DFT results

crystal  symmetry  case  theory  remark  result
(100) NiCu$_{2}$Si surface  I$\bar{4}$m2  9.0 Å film  HSE06  -  D(E) averaged from about 0.2 eV below to about 0.2 eV above E$_{F}$ 0.267 states/eV per atom
YNi$_{2}$Zn$_{4}$  -  thin (100)-oriented layer, about 10 Å thick (on the ordered crystal's own axes), with Mg for the outermost Zn  r²SCAN  -  D(E) averaged from about 0.2 eV below to about 0.2 eV above E$_{F}$ 0.665 states/eV per atom
Ca5Zn4Ge  P4/mmm  (110) surface, 10.1 Å film  BEEF-vdW  -  D(E) averaged from about 0.2 eV below to about 0.2 eV above E$_{F}$ 0.775 states/eV per atom
V3C  Pnma  (100) surface, 8.2 Å film  PBEsol  -  D(E) averaged from about 0.2 eV below to about 0.2 eV above E$_{F}$ 0.936 states/eV per atom
(100) PtCu$_{3}$Zn surface  C2/m  8.2 Å film  HSEsol  -  D(E) averaged from about 0.2 eV below to about 0.2 eV above E$_{F}$ 0.232 states/eV per atom
Au$_{5}$Ag$_{4}$Al  P4/mmm  -  HSE06  -  D(E) averaged from about 0.2 eV below to about 0.2 eV above E$_{F}$ 0.237 states/eV per atom
(10$\bar{1}$0) Y$_{3}$RhAl$_{3}$Sn$_{2}$ surface  P$\bar{6}$2m  12.4 Å film  vdW-DF3-opt2  -  D(E) averaged from about 0.2 eV below to about 0.2 eV above E$_{F}$ 0.487 states/eV per atom
Nb$_{3}$B$_{2}$  P4/mbm  -  HISS  -  D(E) averaged from about 0.2 eV below to about 0.2 eV above E$_{F}$ 0.211 states/eV per atom
TiMo8  C2/m  (100) surface, 6.0 Å film  PBEsol  -  D(E) averaged from about 0.2 eV below to about 0.2 eV above E$_{F}$ 1.071 states/eV per atom
(11$\bar{2}$0) CuGe surface  P6$_{3}$/mmc  11.3 Å film  HSEsol+SOC  -  D(E) averaged from about 0.2 eV below to about 0.2 eV above E$_{F}$ 0.314 states/eV per atom
TiNb$_{4}$  C2/m  -  optB88-vdW  -  D(E) averaged from about 0.2 eV below to about 0.2 eV above E$_{F}$ 1.536 states/eV per atom
BaNbRhAs2  I-4m2  (100) surface, 8.2 Å film  r²SCAN  -  D(E) averaged from about 0.2 eV below to about 0.2 eV above E$_{F}$ 0.680 states/eV per atom
(10$\bar{1}$1) MgNi$_{2}$In$_{4}$ surface  R$\bar{3}$m  3.7 Å film  LDA  doubtful  D(E) averaged from about 0.2 eV below to about 0.2 eV above E$_{F}$ 0.549 states/eV per atom
ZrCr6Ge6  P6/mmm  (10-11) surface, 11.5 Å film  r2SCAN+rVV10  -  D(E) averaged from about 0.2 eV below to about 0.2 eV above E$_{F}$ 0.738 states/eV per atom
Y3Ru2Zn  P4/mmm  -  HISS  -  D(E) averaged from about 0.2 eV below to about 0.2 eV above E$_{F}$ 0.540 states/eV per atom
(11$\bar{2}$0) InSnBi surface  P3m1  5.1 Å film  HSE06  -  D(E) averaged from about 0.2 eV below to about 0.2 eV above E$_{F}$ 0.170 states/eV per atom
TiTaWAl  -  thin (110)-oriented layer, about 12 Å thick, with Cu for the outermost Al  WC  -  D(E) averaged from about 0.2 eV below to about 0.2 eV above E$_{F}$ 0.743 states/eV per atom
(001) Ag$_{2}$Te$_{3}$ surface  Immm  5.0 Å film  r²SCAN  -  D(E) averaged from about 0.2 eV below to about 0.2 eV above E$_{F}$ 0.780 states/eV per atom
NiCuS$_{4}$  C2/c  2D sheet, 2 layers  rVV10  doubtful: the average over energy may be far from the value at the Fermi level itself, and can even change the other way  D(E) averaged from about 0.2 eV below to about 0.2 eV above E$_{F}$ 0.632 states/eV per atom
(110) RhPt surface  I4$_{1}$/amd  9.5 Å film  rev-vdW-DF2  -  D(E) averaged from about 0.2 eV below to about 0.2 eV above E$_{F}$ 1.731 states/eV per atom
PdAuCuSn$_{2}$  -  thin (11$\bar{2}$0)-oriented layer, about 9 Å thick (on the ordered crystal's own axes), with Sb for the outermost Sn  HSEsol  -  D(E) averaged from about 0.2 eV below to about 0.2 eV above E$_{F}$ 0.248 states/eV per atom
YNb2O6  C2/m  -  HISS  -  D(E) averaged from about 0.2 eV below to about 0.2 eV above E$_{F}$ 0.273 states/eV per atom
(110) RuCo$_{2}$Al surface  Fm$\bar{3}$m  8.2 Å film  HSE06  -  D(E) averaged from about 0.2 eV below to about 0.2 eV above E$_{F}$ 0.381 states/eV per atom; spin polarization P close to the Fermi level -19.98 %; largest on-site spin moment 2.001 μ_B
(001) Ta$_{3}$WMo surface  C2/m  11.1 Å film  PBEsol  -  D(E) averaged from about 0.2 eV below to about 0.2 eV above E$_{F}$ 0.871 states/eV per atom
cobalt aluminide  P3m1  -  HSE06  -  D(E) averaged from about 0.2 eV below to about 0.2 eV above E$_{F}$ 0.254 states/eV per atom; spin polarization P close to the Fermi level 13.69 %; largest on-site spin moment 1.924 μ_B
(311) L12 Pt$_{3}$Sn surface  Pm$\bar{3}$m  4.8 Å film  HSE06  -  D(E) averaged from about 0.2 eV below to about 0.2 eV above E$_{F}$ 0.416 states/eV per atom
(100) ZrPt$_{7}$Si$_{2}$ surface  I4/mmm  4.0 Å film  optPBE-vdW  -  D(E) averaged from about 0.2 eV below to about 0.2 eV above E$_{F}$ 0.668 states/eV per atom
GeSi$_{8}$C  R3m  -  HSE06  -  D(E) averaged from about 0.2 eV below to about 0.2 eV above E$_{F}$ 0.025 states/eV per atom
V$_{5}$S$_{4}$  I4/m  -  HISS  -  D(E) averaged from about 0.2 eV below to about 0.2 eV above E$_{F}$ 0.340 states/eV per atom
V$_{4}$Mo  -  thin (0001)-oriented layer, about 9 Å thick ({111} on the underlying cubic axes)  r²SCAN  -  D(E) averaged from about 0.2 eV below to about 0.2 eV above E$_{F}$ 1.481 states/eV per atom
CeGa$_{2}$  P6/mmm  -  OFR2  -  D(E) averaged from about 0.2 eV below to about 0.2 eV above E$_{F}$ 1.494 states/eV per atom; mean magnitude of the group velocity on the Fermi surface 1.415 10⁵ m/s; spin polarization P close to the Fermi level 66.47 %; largest on-site spin moment 0.755 μ_B
Zr$_{2}$NbAg  -  thin (110)-oriented layer, about 7 Å thick, with Au for the outermost Ag  WC  -  D(E) averaged from about 0.2 eV below to about 0.2 eV above E$_{F}$ 1.435 states/eV per atom